{"formula": "Ti-Nb-Sn compound Ti₂NbSn", "sg": "Ama2, No. 40", "case": "(110) surface, film thickness 8.5 Å", "xc": "HSE06", "E_vac − E_F [eV]": 3.80}
{"formula": "Y4C2Te", "sg": "R-3m", "case": "(11-20) surface, 7.4 Å film", "xc": "PBEsol", "E_vac − E_F [eV]": 2.93}
{"formula": "Fe-Co-Ni compound Fe₂Co₃Ni₂", "sg": "R3m, No. 160", "case": "(11-20) surface, film thickness 6.2 Å", "xc": "optPBE-vdW", "E_vac − E_F [eV]": 4.53}
{"formula": "(11-20)-oriented ordered In₀.₅Ga₀.₅O surface", "sg": "R-3m, No. 166", "case": "film thickness 7.5 Å", "xc": "PBEsol", "remark": "doubtful", "E_vac − E_F [eV]": 4.21}
{"formula": "barium silver gallium germanide BaAg₂GaGe", "case": "(100)-cut slab, about 9 Å thick, orientation given in the ordered crystal's axes, with gold in place of the outermost silver", "xc": "PBEsol", "E_vac − E_F [eV]": 3.61}
{"formula": "lanthanum ruthenium cobalt boride LaRuCoB₂", "sg": "I-4m2, No. 119", "case": "(100) surface, film thickness 11.3 Å", "xc": "PBEsol", "E_vac − E_F [eV]": 4.17}
{"formula": "SrAgCu2", "sg": "R3m", "case": "(11-20) surface, 8.6 Å film", "xc": "PBEsol", "E_vac − E_F [eV]": 3.59}
{"formula": "(110)-oriented B19 TiPt surface", "case": "film thickness 8.2 Å", "xc": "r²SCAN+SOC", "E_vac − E_F [eV]": 4.31}
{"formula": "Ag-Al compound Ag₅Al₃", "sg": "R3m, No. 160", "case": "(11-20) surface, film thickness 4.4 Å", "xc": "r²SCAN+D3(BJ)-ATM", "remark": "doubtful: the cells may differ in a second way, such as a distortion that only some of them made, so their differences needn't come from the stated change", "E_vac − E_F [eV]": 4.37}
{"formula": "Nb-Sn compound Nb₂Sn", "sg": "I4/mmm, No. 139", "case": "(001) surface, film thickness 4.5 Å", "xc": "r2SCAN", "E_vac − E_F [eV]": 3.39}
{"formula": "sodium chromium selenide NaCrSe₂", "sg": "R3m, No. 160", "case": "(11-20) surface, film thickness 9.3 Å", "xc": "LDA", "E_vac − E_F [eV]": 4.28}
{"formula": "strontium scandium arsenide SrScAs", "sg": "P4/nmm, No. 129", "case": "(100) surface, film thickness 19.1 Å", "xc": "PBEsol", "E_vac − E_F [eV]": 3.19}